Simulation summary

Task: estimate the DFT-r2SCAN result for the NiCoSi2 (100) surface (space group P21) (slab thickness = 4.4 Å).
Answer: surface energy γ 1.44 J/m^2